When the (170) surface of NaPtGa2 in Cmcm is calculated with r²SCAN+rVV10, the work function is 3.39 eV.
When La2ScZrN4 in P-3m1 is calculated with DFT (r2SCAN), the density is 6.75 g/cm³, the energy above competing phases is 88 meV/atom, the cohesive energy is 6.32 eV/atom and the states at Fermi level is 0.23 per eV per atom.
We ran DFT (r2SCAN) on the manganese uranium nitride MnU$_{4}$N$_{8}$ in P$\bar{1}$, triclinic and found that its largest atomic moment is 3.31 μB, its magnetisation is 0.46 T and its size of the spin polarisation at Fermi level is 100 %.
We ran hybrid DFT (HSE06) on Ga$_{2}$Al$_{2}$Ge$_{4}$TeSe$_{3}$ in P2/m, monoclinic and found that its calculated band gap is 1.30 eV.
When the potassium indium vanadium nitride KIn$_{2}$VN$_{4}$ in P3$_{1}$21, trigonal is calculated with DFT (r2SCAN), the volume is 14.9 Å³/atom.
We ran DFT (r2SCAN) on RbAc5P4Te2 in P-3m1 and found that its volume is 35.0 Å³/atom.
When Ba6Cm2Mo3O18 in P-1 is calculated with r²SCAN+U, the volume is 15.7 Å³/atom.
When Li$_{3}$SiS in R$\bar{3}$m, rhombohedral is calculated with r²SCANh, the net magnetic moment is 0.00 μB/atom.
We ran DFT (r2SCAN) on the (1$\bar{1}$0) facet of TlSr$_{16}$Bi$_{8}$Sc$_{6}$RhO$_{48}$ in P$\bar{1}$, triclinic (remark: may be polar) and found that its surface energy is 1.16 J/m2.
When intermetallic Hf$_{3}$Ti$_{3}$Ru$_{8}$Sn$_{2}$ in Pm$\bar{3}$m, cubic is calculated with r²SCAN+rVV10, the calculated band gap is 0.00 eV.
When Nb7Pd4Pt12Au4 in Cm is calculated with DFT (r2SCAN), the net magnetic moment is 0.00 μB/atom.
We ran r²SCAN, harmonic on intermetallic LiTaAl$_{2}$ in P4/mmm, tetragonal and found that its lowest optical phonon at Γ (negative if imaginary) by r2SCAN is 200 cm⁻¹, its highest phonon at Γ without the LO shift by r2SCAN is 444 cm⁻¹, its lowest phonon among the waves that double the cell (negative if imaginary) by r2SCAN is 65 cm⁻¹, its most imaginary phonon (negative, or 0 if there is none) by r2SCAN is 0 cm⁻¹, its top of the phonon spectrum by r2SCAN is 494 cm⁻¹ and its mean phonon frequency by r2SCAN is 266 cm⁻¹.